Simulation summary

monoclinic ordered CuAlSe1.5S0.5 (C2, monoclinic); SevenNet-0 (machine-learned potential); B0: 66 GPa